Relaxed structures from a DFT study of B substituting for Si at the coincidence interface of Pnma NiSi(010) with Ta-terminated WC-type TaN(0001)

They can include metastable forms and reference structures, such as a clean host or a free molecule. Learned potentials proposed many of the starting structures, and made any amorphous part.

A slab (BN57Ni72Si71Ta76), relaxed in r2SCAN with the first 58 atoms held:
277
Lattice="5.1101 5.5699 0 -15.3303 11.1397 0 0 0 34.4" pbc="T T F"
N -0.074 0.085 13.691
N -1.903 2.437 13.698
N 1.021 2.714 13.693
N -3.801 4.75 13.738
N -0.84 5.051 13.725
N 2.139 5.364 13.677
N 0.242 7.666 13.691
N -10.554 9.184 13.733
N -7.588 9.476 13.725
N -4.634 9.766 13.745
N -12.416 11.509 13.699
N -9.488 11.824 13.68
N -6.497 12.125 13.7
N -11.359 14.149 13.678
N -8.415 14.457 13.674
N -8.675 6.841 13.757
N -5.695 7.109 13.754
N -2.747 7.384 13.77
N -1.7 10.045 13.775
Ta 0.819 4.392 15.137
Ta 1.862 7.042 15.098
Ta -7.904 11.197 15.1
Ta -12.706 13.131 15.128
Ta -9.766 13.466 15.105
Ta -6.839 13.784 15.136
Ta -0.34 1.745 15.156
Ta -2.147 4.115 15.248
Ta 3.726 4.629 15.182
Ta -7.13 6.185 15.24
Ta -4.139 6.348 15.224
Ta -1.116 6.737 15.195
Ta -8.928 8.512 15.241
Ta -5.986 8.781 15.188
Ta -3.072 9.076 15.245
Ta -0.087 9.301 15.15
Ta -13.846 10.562 15.159
Ta -10.824 10.837 15.226
Ta -4.951 11.445 15.183
Si 2.403 5.701 17.246
Ni -6.505 12.171 17.19
Ni 1.123 1.718 17.268
Si -0.159 3.743 17.339
Ni 0.737 7.537 17.307
Si -10.601 8.76 17.346
Si -7.922 10.109 17.319
Si -12.514 11.301 17.301
Si -9.82 14.911 17.269
Ni -1.857 2.303 17.388
Si -2.525 5.937 17.367
Si -5.017 9.732 17.426
Si -2.6 10.581 17.409
Ni -8.991 12.522 17.361
Ni -11.563 13.456 17.361
Si -5.064 4.278 17.529
Ni -9.11 6.964 17.486
Ni -4.237 7.472 17.526
Ni -6.747 7.99 17.485
Ni -1.676 8.162 17.463
Ta -0.317 1.745 6.503
Ta -5.16 3.797 6.535
Ta -2.203 4.093 6.522
Ta 0.757 4.385 6.508
Ta 3.72 4.674 6.5
Ta -7.036 6.136 6.544
Ta -4.082 6.434 6.541
Ta -1.127 6.73 6.529
Ta 1.832 7.024 6.513
Ta -8.913 8.476 6.529
Ta -5.958 8.771 6.54
Ta -3.004 9.069 6.544
Ta -13.758 10.533 6.501
Ta -10.796 10.822 6.509
Ta -7.837 11.113 6.519
Ta -4.88 11.408 6.534
Ta -12.685 13.173 6.5
Ta -9.722 13.462 6.502
Ta -6.761 13.753 6.513
N -0.048 0.083 7.968
N -1.935 2.432 7.981
N 1.026 2.723 7.971
N -3.819 4.775 8.004
N -0.861 5.069 7.99
N 2.1 5.362 7.974
N -8.652 6.82 8.007
N -5.698 7.114 8.014
N -2.743 7.412 8.011
N 0.214 7.707 7.996
N -10.532 9.165 7.986
N -7.575 9.456 7.998
N -4.619 9.752 8.011
N -1.666 10.049 8.014
N -12.418 11.513 7.97
N -9.458 11.803 7.977
N -6.498 12.096 7.99
N -11.344 14.153 7.967
N -8.382 14.444 7.972
Ta -0.329 1.746 9.38
Ta -5.173 3.797 9.414
Ta -2.214 4.091 9.402
Ta 0.746 4.385 9.384
Ta 3.705 4.677 9.376
Ta -7.054 6.139 9.427
Ta -4.097 6.434 9.424
Ta -1.139 6.729 9.409
Ta 1.821 7.023 9.387
Ta -8.934 8.484 9.41
Ta -5.976 8.777 9.42
Ta -3.021 9.071 9.427
Ta -13.776 10.539 9.377
Ta -10.817 10.83 9.387
Ta -7.858 11.123 9.395
Ta -4.899 11.416 9.414
Ta -12.701 13.177 9.376
Ta -9.742 13.469 9.376
Ta -6.782 13.762 9.39
N -0.055 0.083 10.824
N -1.933 2.433 10.835
N 1.021 2.723 10.824
N 2.099 5.359 10.825
N -10.544 9.173 10.845
N -12.426 11.514 10.828
N -9.472 11.806 10.831
N -6.507 12.104 10.843
N -11.352 14.155 10.82
N -8.392 14.45 10.824
N -3.821 4.771 10.866
N -0.863 5.066 10.85
N -8.66 6.827 10.871
N -5.705 7.114 10.878
N -2.748 7.409 10.876
N 0.211 7.704 10.85
N -7.586 9.46 10.856
N -4.627 9.754 10.872
N -1.673 10.048 10.881
Ta -0.326 1.746 12.269
Ta -5.168 3.787 12.303
Ta -2.205 4.087 12.304
Ta 0.755 4.381 12.273
Ta 3.706 4.676 12.266
Ta -7.055 6.138 12.331
Ta -4.093 6.426 12.326
Ta -1.135 6.72 12.303
Ta 1.833 7.02 12.264
Ta -8.935 8.492 12.311
Ta -5.978 8.777 12.313
Ta -3.019 9.065 12.332
Ta -13.778 10.54 12.269
Ta -10.822 10.831 12.289
Ta -7.861 11.127 12.272
Ta -4.901 11.421 12.305
Ta -12.703 13.176 12.261
Ta -9.748 13.473 12.253
Ta -6.784 13.772 12.279
Si -0.546 1.058 18.813
Ni 3.725 4.476 18.807
Si 2.02 2.97 18.882
Ni -14.131 10.656 18.914
Si -7.941 13.868 18.866
Si -3.296 3.022 19.016
Ni -1.584 4.529 19.007
Ni 0.97 5.105 18.96
Si -0.663 6.729 18.992
Ni -11.558 10.017 19.03
Si -10.641 12.152 18.98
Ni -4.052 5.275 19.213
Si -5.767 6.77 19.16
Si -8.237 8.356 19.186
Si -3.156 8.531 19.219
Ni -6.539 10.004 19.184
Si -5.623 12.19 19.239
Ni -1.453 10.079 19.285
Ni -9.007 10.615 19.257
Ni -3.976 10.689 19.322
Ni -1.576 2.324 20.534
Si 2.677 5.697 20.521
Ni -11.704 13.51 20.545
Ni 1.031 1.659 20.558
Si 0.106 3.83 20.611
Si -12.581 11.316 20.616
Si -10.013 15.011 20.56
Ni 0.984 7.243 20.687
Ni -9.135 12.828 20.686
Si -4.959 3.88 20.846
Si -2.402 5.772 20.779
Ni -1.54 7.937 20.821
Si -10.068 9.384 20.774
Si -7.465 11.282 20.839
Ni -6.633 13.479 20.811
Si -7.489 5.748 20.93
Ni -9.196 7.22 20.921
Ni -4.105 7.259 20.887
Ni -6.651 7.919 20.942
Si -4.989 9.434 20.91
Si -0.591 1.073 22.21
Si 1.996 2.924 22.221
Ni 3.665 4.457 22.211
Si -3.115 2.917 22.338
Ni -1.436 4.442 22.345
Ni 1.105 5.109 22.278
Ni -14.217 10.734 22.267
Si -10.803 12.266 22.287
Si -0.56 6.639 22.422
Ni -11.674 10.063 22.364
Ni -9.131 10.726 22.388
Si -8.255 14.138 22.35
Ni -3.98 5.123 22.497
Si -8.254 8.539 22.546
Si -3.108 8.514 22.53
Si -5.709 12.208 22.521
Si -5.669 6.628 22.568
Ni -6.561 10.031 22.577
Ni -1.426 10.018 22.562
Ni -4.001 10.697 22.57
Ni 1.025 1.681 23.918
Ni -1.504 2.316 23.918
Si 2.694 5.639 23.941
Ni -11.783 13.529 23.942
Si -10.103 15.066 23.947
Si 0.176 3.837 23.973
Ni 1.066 7.205 24.029
Si -12.587 11.346 24.002
Ni -9.23 12.886 23.984
Si -2.345 5.714 24.101
Si -10.131 9.466 24.067
Si -7.595 11.352 24.133
Ni -6.692 13.54 24.107
Si -4.901 3.854 24.197
Ni -9.229 7.246 24.162
Ni -4.035 7.22 24.186
Ni -6.646 7.891 24.212
Ni -1.464 7.906 24.162
Si -4.962 9.404 24.217
Si -7.507 5.712 24.264
Si -0.646 0.991 25.509
Si -2.936 2.869 25.626
Ni 3.609 4.396 25.62
Ni 1.142 5.025 25.639
Ni -14.191 10.761 25.556
Ni -1.327 4.474 25.66
Ni -6.63 10.049 25.727
Ni -9.188 10.719 25.675
Si -10.707 12.445 25.667
Si -8.297 14.201 25.69
Si 1.92 2.768 25.791
Si -0.436 6.623 25.836
Si -8.336 8.59 25.794
Si -3.061 8.596 25.766
Ni -11.695 10.18 25.794
Ni -4.068 10.751 25.815
Si -5.797 12.231 25.793
Ni -3.909 5.065 25.886
Si -5.63 6.588 25.87
Ni -1.338 10.031 25.952
Ni 1.426 7.052 27.241
Ni -6.627 8.069 27.209
B -5.054 9.247 27.18
Ni 0.701 1.358 27.306
Ni -9.333 7.324 27.321
Ni -4.067 7.362 27.26
Ni -1.493 7.892 27.346
Si -12.562 11.646 27.343
Ni -6.862 13.48 27.339
Ni -11.584 13.767 27.345
Si 0.056 3.634 27.431
Si -4.74 3.537 27.461
Si -2.34 5.846 27.461
Si -7.515 6.017 27.484
Si -10.178 9.385 27.475
Si -7.92 11.372 27.547
Si -10.313 15.825 27.509
Si 2.313 4.812 27.643
Ni -2.427 3.63 27.729
Ni -10.278 11.605 27.747
Ni -3.254 9.608 27.826
Ni -5.739 10.982 27.779
Si -1.505 1.51 27.857
Si -9.213 13.624 27.87

A slab (BN57Ni72Si71Ta76), relaxed in r2SCAN with the first 58 atoms held:
277
Lattice="5.1101 5.5699 0 -15.3303 11.1397 0 0 0 34.4" pbc="T T F"
N -0.074 0.085 13.691
N -1.903 2.437 13.698
N 1.021 2.714 13.693
N -3.801 4.75 13.738
N -0.84 5.051 13.725
N 2.139 5.364 13.677
N 0.242 7.666 13.691
N -10.554 9.184 13.733
N -7.588 9.476 13.725
N -4.634 9.766 13.745
N -12.416 11.509 13.699
N -9.488 11.824 13.68
N -6.497 12.125 13.7
N -11.359 14.149 13.678
N -8.415 14.457 13.674
N -8.675 6.841 13.757
N -5.695 7.109 13.754
N -2.747 7.384 13.77
N -1.7 10.045 13.775
Ta 0.819 4.392 15.137
Ta 1.862 7.042 15.098
Ta -7.904 11.197 15.1
Ta -12.706 13.131 15.128
Ta -9.766 13.466 15.105
Ta -6.839 13.784 15.136
Ta -0.34 1.745 15.156
Ta -2.147 4.115 15.248
Ta 3.726 4.629 15.182
Ta -7.13 6.185 15.24
Ta -4.139 6.348 15.224
Ta -1.116 6.737 15.195
Ta -8.928 8.512 15.241
Ta -5.986 8.781 15.188
Ta -3.072 9.076 15.245
Ta -0.087 9.301 15.15
Ta -13.846 10.562 15.159
Ta -10.824 10.837 15.226
Ta -4.951 11.445 15.183
Si 2.403 5.701 17.246
Ni -6.505 12.171 17.19
Ni 1.123 1.718 17.268
Si -0.159 3.743 17.339
Ni 0.737 7.537 17.307
Si -10.601 8.76 17.346
Si -7.922 10.109 17.319
Si -12.514 11.301 17.301
Si -9.82 14.911 17.269
Ni -1.857 2.303 17.388
Si -2.525 5.937 17.367
Si -5.017 9.732 17.426
Si -2.6 10.581 17.409
Ni -8.991 12.522 17.361
Ni -11.563 13.456 17.361
Si -5.064 4.278 17.529
Ni -9.11 6.964 17.486
Ni -4.237 7.472 17.526
Ni -6.747 7.99 17.485
Ni -1.676 8.162 17.463
Ta -0.317 1.745 6.504
Ta -5.16 3.797 6.535
Ta -2.203 4.093 6.522
Ta 0.757 4.385 6.508
Ta 3.72 4.674 6.5
Ta -7.036 6.136 6.544
Ta -4.082 6.434 6.542
Ta -1.127 6.73 6.529
Ta 1.832 7.024 6.513
Ta -8.913 8.476 6.529
Ta -5.958 8.771 6.54
Ta -3.004 9.069 6.544
Ta -13.758 10.533 6.501
Ta -10.797 10.822 6.509
Ta -7.837 11.113 6.519
Ta -4.88 11.408 6.535
Ta -12.685 13.173 6.5
Ta -9.722 13.462 6.502
Ta -6.761 13.753 6.514
N -0.048 0.083 7.969
N -1.935 2.432 7.981
N 1.026 2.723 7.971
N -3.819 4.775 8.005
N -0.861 5.069 7.99
N 2.1 5.362 7.974
N -8.652 6.82 8.007
N -5.698 7.114 8.014
N -2.743 7.412 8.011
N 0.214 7.707 7.996
N -10.532 9.165 7.986
N -7.575 9.456 7.999
N -4.619 9.752 8.011
N -1.666 10.049 8.014
N -12.418 11.513 7.971
N -9.458 11.803 7.977
N -6.498 12.096 7.99
N -11.344 14.153 7.967
N -8.382 14.444 7.972
Ta -0.329 1.746 9.38
Ta -5.173 3.797 9.415
Ta -2.214 4.091 9.402
Ta 0.746 4.385 9.385
Ta 3.705 4.677 9.376
Ta -7.054 6.139 9.427
Ta -4.097 6.434 9.424
Ta -1.139 6.729 9.409
Ta 1.821 7.023 9.388
Ta -8.934 8.484 9.41
Ta -5.976 8.777 9.42
Ta -3.021 9.071 9.427
Ta -13.776 10.539 9.378
Ta -10.817 10.83 9.387
Ta -7.858 11.123 9.395
Ta -4.899 11.416 9.414
Ta -12.701 13.177 9.376
Ta -9.742 13.469 9.376
Ta -6.782 13.762 9.39
N -0.055 0.083 10.825
N -1.933 2.433 10.835
N 1.022 2.723 10.825
N 2.099 5.359 10.825
N -10.544 9.173 10.845
N -12.426 11.514 10.828
N -9.472 11.806 10.831
N -6.507 12.104 10.843
N -11.352 14.155 10.82
N -8.392 14.45 10.824
N -3.821 4.771 10.867
N -0.863 5.066 10.851
N -8.66 6.827 10.871
N -5.705 7.114 10.878
N -2.748 7.409 10.877
N 0.211 7.704 10.851
N -7.586 9.46 10.856
N -4.627 9.754 10.873
N -1.673 10.047 10.881
Ta -0.326 1.747 12.269
Ta -5.168 3.787 12.303
Ta -2.205 4.087 12.304
Ta 0.755 4.381 12.273
Ta 3.706 4.676 12.267
Ta -7.055 6.138 12.331
Ta -4.093 6.426 12.326
Ta -1.135 6.72 12.303
Ta 1.833 7.02 12.264
Ta -8.935 8.492 12.311
Ta -5.978 8.777 12.313
Ta -3.019 9.065 12.332
Ta -13.778 10.54 12.27
Ta -10.822 10.831 12.289
Ta -7.861 11.127 12.272
Ta -4.901 11.421 12.305
Ta -12.703 13.176 12.261
Ta -9.748 13.473 12.254
Ta -6.784 13.772 12.279
Si -0.549 1.051 18.804
Ni 3.728 4.47 18.806
Si 2.02 2.969 18.879
Ni -14.128 10.654 18.912
Si -7.939 13.867 18.866
Si -3.295 3.033 19.008
Ni -1.584 4.532 19.012
Ni 0.967 5.105 18.955
Si -0.672 6.73 18.99
Ni -11.554 10.014 19.031
Si -10.635 12.146 18.974
Ni -4.056 5.28 19.215
Si -5.771 6.773 19.163
Si -8.233 8.35 19.191
Si -3.155 8.531 19.223
Ni -6.535 10.005 19.183
Si -5.615 12.193 19.241
Ni -1.456 10.081 19.286
Ni -9.001 10.612 19.259
Ni -3.974 10.69 19.327
Ni 1.025 1.647 20.545
Ni -1.578 2.318 20.527
Si 2.68 5.695 20.508
Ni -11.699 13.503 20.534
Si 0.107 3.817 20.598
Si -12.581 11.314 20.612
Si -10.008 15.005 20.553
Ni 0.982 7.241 20.657
Ni -9.13 12.824 20.683
Si -4.969 3.878 20.838
Si -2.404 5.787 20.776
Ni -1.542 7.939 20.834
Si -10.059 9.381 20.778
Si -7.458 11.278 20.842
Ni -6.628 13.475 20.812
Si -7.488 5.743 20.942
Ni -9.19 7.218 20.94
Ni -4.114 7.268 20.891
Ni -6.651 7.92 20.947
Si -4.989 9.439 20.92
Si -0.61 1.074 22.224
Si 2.005 2.902 22.2
Ni 3.665 4.453 22.199
Si -3.114 2.918 22.304
Ni -1.442 4.438 22.322
Ni 1.114 5.098 22.251
Ni -14.223 10.729 22.254
Si -10.788 12.27 22.287
Si -0.521 6.65 22.423
Ni -11.669 10.061 22.35
Ni -9.122 10.727 22.395
Si -8.256 14.136 22.351
Ni -3.99 5.135 22.464
Si -3.109 8.509 22.545
Si -5.708 12.208 22.529
Si -5.682 6.638 22.589
Si -8.234 8.535 22.566
Ni -6.554 10.031 22.59
Ni -1.428 10.019 22.578
Ni -4.004 10.688 22.597
Ni 1.022 1.646 23.892
Si 0.183 3.762 23.872
Si 2.683 5.64 23.922
Ni -11.783 13.543 23.933
Si -10.11 15.087 23.946
Ni -1.556 2.309 23.959
Si -2.343 5.725 24.041
Ni 1.087 7.252 24.018
Si -12.569 11.343 23.979
Ni -9.232 12.906 24.006
Si -10.139 9.485 24.065
Si -7.585 11.363 24.145
Ni -6.693 13.552 24.107
Si -4.853 3.835 24.166
Ni -9.226 7.242 24.165
Ni -4.038 7.201 24.196
Ni -1.45 7.885 24.162
Si -7.514 5.685 24.301
Ni -6.641 7.87 24.284
Si -4.983 9.409 24.266
B -2.972 3.114 25.38
Ni -1.351 4.38 25.488
Ni -14.182 10.793 25.527
Si -0.575 1.067 25.579
Ni 3.613 4.452 25.628
Ni 1.133 4.82 25.579
Ni -9.19 10.766 25.669
Si -10.748 12.445 25.668
Si -8.304 14.235 25.699
Si 2.004 2.656 25.809
Si -0.33 6.505 25.756
Si -3.074 8.578 25.753
Si -8.378 8.654 25.752
Ni -6.65 10.083 25.806
Ni -11.693 10.203 25.792
Si -5.784 12.252 25.779
Ni -3.844 4.959 25.864
Si -5.591 6.475 25.885
Ni -1.289 9.932 25.9
Ni -4.079 10.735 25.881
Ni 2.335 6.827 26.135
Ni -6.761 7.904 27.106
Si 0.543 8.658 27.129
Ni -3.954 7.189 27.23
Ni -1.441 7.734 27.197
Si 0.067 3.591 27.322
Ni -9.31 7.379 27.293
Ni -6.832 13.558 27.309
Ni 0.754 1.339 27.379
Ni -2.373 3.402 27.416
Si -2.22 5.667 27.378
Si -12.511 11.648 27.413
Ni -11.547 13.823 27.367
Si -7.559 5.91 27.489
Si -5.098 9.214 27.524
Si -10.163 9.445 27.493
Si -7.962 11.481 27.546
Si -10.204 15.807 27.485
Si 2.349 4.809 27.658
Ni -10.243 11.67 27.77
Ni -2.973 9.437 27.87
Ni -5.817 11.252 27.857
Si -9.161 13.68 27.931
Si -1.488 1.395 28.066

A slab (BN57Ni72Si71Ta76), relaxed in r2SCAN with the first 58 atoms held:
277
Lattice="5.1101 5.5699 0 -15.3303 11.1397 0 0 0 34.4" pbc="T T F"
N -0.074 0.085 13.691
N -1.903 2.437 13.698
N 1.021 2.714 13.693
N -3.801 4.75 13.738
N -0.84 5.051 13.725
N 2.139 5.364 13.677
N 0.242 7.666 13.691
N -10.554 9.184 13.733
N -7.588 9.476 13.725
N -4.634 9.766 13.745
N -12.416 11.509 13.699
N -9.488 11.824 13.68
N -6.497 12.125 13.7
N -11.359 14.149 13.678
N -8.415 14.457 13.674
N -8.675 6.841 13.757
N -5.695 7.109 13.754
N -2.747 7.384 13.77
N -1.7 10.045 13.775
Ta 0.819 4.392 15.137
Ta 1.862 7.042 15.098
Ta -7.904 11.197 15.1
Ta -12.706 13.131 15.128
Ta -9.766 13.466 15.105
Ta -6.839 13.784 15.136
Ta -0.34 1.745 15.156
Ta -2.147 4.115 15.248
Ta 3.726 4.629 15.182
Ta -7.13 6.185 15.24
Ta -4.139 6.348 15.224
Ta -1.116 6.737 15.195
Ta -8.928 8.512 15.241
Ta -5.986 8.781 15.188
Ta -3.072 9.076 15.245
Ta -0.087 9.301 15.15
Ta -13.846 10.562 15.159
Ta -10.824 10.837 15.226
Ta -4.951 11.445 15.183
Si 2.403 5.701 17.246
Ni -6.505 12.171 17.19
Ni 1.123 1.718 17.268
Si -0.159 3.743 17.339
Ni 0.737 7.537 17.307
Si -10.601 8.76 17.346
Si -7.922 10.109 17.319
Si -12.514 11.301 17.301
Si -9.82 14.911 17.269
Ni -1.857 2.303 17.388
Si -2.525 5.937 17.367
Si -5.017 9.732 17.426
Si -2.6 10.581 17.409
Ni -8.991 12.522 17.361
Ni -11.563 13.456 17.361
Si -5.064 4.278 17.529
Ni -9.11 6.964 17.486
Ni -4.237 7.472 17.526
Ni -6.747 7.99 17.485
Ni -1.676 8.162 17.463
Ta -0.317 1.745 6.504
Ta -5.16 3.797 6.535
Ta -2.203 4.093 6.522
Ta 0.757 4.385 6.508
Ta 3.72 4.674 6.5
Ta -7.036 6.136 6.544
Ta -4.082 6.434 6.542
Ta -1.127 6.73 6.529
Ta 1.832 7.024 6.513
Ta -8.913 8.476 6.529
Ta -5.958 8.771 6.54
Ta -3.004 9.069 6.544
Ta -13.758 10.533 6.501
Ta -10.796 10.822 6.509
Ta -7.837 11.113 6.519
Ta -4.88 11.408 6.534
Ta -12.685 13.173 6.5
Ta -9.722 13.462 6.502
Ta -6.761 13.753 6.514
N -0.048 0.083 7.969
N -1.935 2.432 7.981
N 1.026 2.723 7.971
N -3.819 4.775 8.005
N -0.861 5.069 7.99
N 2.1 5.362 7.974
N -8.652 6.82 8.007
N -5.698 7.114 8.014
N -2.743 7.412 8.011
N 0.214 7.707 7.996
N -10.532 9.165 7.986
N -7.575 9.456 7.999
N -4.619 9.752 8.011
N -1.666 10.049 8.014
N -12.418 11.513 7.971
N -9.458 11.803 7.977
N -6.498 12.096 7.99
N -11.344 14.153 7.967
N -8.382 14.444 7.972
Ta -0.329 1.746 9.38
Ta -5.173 3.797 9.415
Ta -2.214 4.091 9.402
Ta 0.746 4.385 9.385
Ta 3.705 4.677 9.376
Ta -7.054 6.139 9.427
Ta -4.097 6.434 9.424
Ta -1.139 6.729 9.409
Ta 1.821 7.023 9.388
Ta -8.934 8.484 9.41
Ta -5.976 8.777 9.42
Ta -3.021 9.071 9.427
Ta -13.776 10.539 9.378
Ta -10.817 10.83 9.387
Ta -7.858 11.123 9.395
Ta -4.899 11.416 9.414
Ta -12.701 13.177 9.376
Ta -9.742 13.469 9.376
Ta -6.782 13.762 9.39
N -0.055 0.083 10.824
N -1.933 2.433 10.835
N 1.021 2.723 10.825
N 2.1 5.359 10.825
N -10.543 9.173 10.845
N -12.426 11.514 10.828
N -9.472 11.806 10.831
N -6.507 12.104 10.843
N -11.352 14.155 10.82
N -8.392 14.45 10.824
N -3.821 4.771 10.867
N -0.863 5.066 10.85
N -8.66 6.827 10.871
N -5.705 7.114 10.878
N -2.748 7.409 10.877
N 0.211 7.704 10.851
N -7.586 9.46 10.856
N -4.627 9.754 10.873
N -1.673 10.047 10.881
Ta -0.326 1.746 12.269
Ta -5.168 3.787 12.303
Ta -2.205 4.087 12.304
Ta 0.755 4.381 12.273
Ta 3.706 4.676 12.267
Ta -7.055 6.138 12.331
Ta -4.093 6.426 12.326
Ta -1.135 6.72 12.303
Ta 1.833 7.02 12.264
Ta -8.935 8.492 12.311
Ta -5.978 8.777 12.313
Ta -3.019 9.066 12.332
Ta -13.778 10.54 12.27
Ta -10.822 10.831 12.289
Ta -7.861 11.127 12.272
Ta -4.901 11.421 12.305
Ta -12.703 13.176 12.261
Ta -9.748 13.473 12.254
Ta -6.784 13.772 12.279
Si -0.55 1.052 18.805
Ni 3.723 4.471 18.808
Si 2.018 2.97 18.879
Ni -14.132 10.652 18.91
Si -7.945 13.865 18.87
Si -3.297 3.023 19.017
Ni -1.585 4.53 19.007
Ni 0.97 5.105 18.96
Si -0.663 6.73 18.994
Ni -11.56 10.009 19.03
Si -10.646 12.143 18.972
Ni -4.053 5.276 19.214
Si -5.766 6.77 19.16
Si -8.236 8.354 19.186
Si -3.157 8.531 19.222
Ni -6.537 10.004 19.184
Si -5.619 12.19 19.243
Ni -1.452 10.08 19.286
Ni -9.009 10.608 19.251
Ni -3.973 10.69 19.325
Ni 1.025 1.65 20.547
Ni -1.575 2.318 20.528
Si 2.68 5.69 20.523
Ni -11.71 13.5 20.535
Si -10.017 14.997 20.549
Si 0.104 3.826 20.605
Si -12.591 11.306 20.61
Ni 0.987 7.241 20.687
Ni -9.141 12.813 20.671
Si -4.961 3.881 20.849
Si -2.406 5.774 20.779
Ni -1.541 7.939 20.823
Si -10.064 9.38 20.776
Si -7.467 11.273 20.84
Ni -6.633 13.472 20.82
Si -7.48 5.749 20.935
Ni -9.185 7.219 20.929
Ni -4.107 7.263 20.896
Ni -6.646 7.922 20.941
Si -4.984 9.44 20.917
Si -0.59 1.055 22.2
Si 1.99 2.91 22.21
Ni 3.668 4.44 22.208
Si -3.107 2.919 22.333
Ni -1.434 4.435 22.335
Ni 1.112 5.1 22.271
Ni -11.688 10.052 22.347
Ni -14.226 10.71 22.262
Si -10.819 12.246 22.274
Si -8.288 14.119 22.341
Si -0.556 6.631 22.411
Ni -9.133 10.727 22.395
Ni -3.986 5.128 22.497
Si -3.11 8.52 22.538
Si -5.688 12.188 22.507
Si -5.675 6.645 22.591
Si -8.238 8.544 22.554
Ni -6.55 10.027 22.584
Ni -1.425 10.029 22.574
Ni -3.988 10.695 22.59
Ni 1.01 1.645 23.901
Ni -1.485 2.283 23.915
Si 2.729 5.645 23.938
Ni -11.797 13.506 23.91
Si 0.171 3.824 23.951
Ni 1.078 7.197 23.998
Si -12.638 11.298 24.013
Ni -9.275 12.858 24.001
Ni -6.675 13.55 24.019
Si -10.106 15.06 23.988
Si -2.354 5.727 24.076
Ni -1.466 7.909 24.141
Si -10.15 9.51 24.077
Si -7.593 11.356 24.134
Si -4.879 3.838 24.192
Ni -4.038 7.228 24.202
Ni -9.205 7.267 24.167
Si -7.503 5.712 24.295
Ni -6.635 7.903 24.27
Si -4.961 9.43 24.274
Si -0.588 0.949 25.571
Si -2.904 2.816 25.619
Si 1.916 2.845 25.647
Ni 3.615 4.393 25.581
Ni -1.339 4.469 25.607
Ni 1.148 5.055 25.589
Si -8.258 14.058 25.612
Ni -14.172 10.682 25.662
Ni -9.223 10.822 25.693
Si -5.771 12.282 25.73
Si -10.906 12.396 25.661
Si -0.41 6.623 25.782
Si -3.043 8.582 25.787
Si -8.367 8.71 25.751
Ni -11.726 10.144 25.787
Ni -6.628 10.114 25.776
Ni -3.881 5.038 25.893
Si -5.597 6.557 25.897
Ni -1.296 9.995 25.933
Ni -4.062 10.769 25.894
Ni -6.755 7.984 27.133
Ni 0.823 1.6 27.218
Ni 1.498 7.004 27.239
Ni -3.994 7.283 27.297
Ni -9.323 7.454 27.291
Ni -1.409 7.828 27.338
Ni -6.723 13.647 27.271
Si 0.037 3.741 27.397
Si -2.249 5.801 27.427
Ni -11.925 13.693 27.377
B -8.245 15.174 27.355
Si -4.7 3.494 27.46
Si -7.58 6.004 27.487
Si -10.101 9.567 27.537
Si -8.079 11.792 27.547
Si 2.358 4.724 27.587
Si -5.113 9.325 27.585
Ni -2.405 3.608 27.704
Si -12.642 11.456 27.665
Ni -5.937 11.355 27.801
Ni -10.319 11.797 27.764
Si -1.398 1.537 27.872
Ni -2.971 9.527 27.875
Si -9.753 13.996 27.905
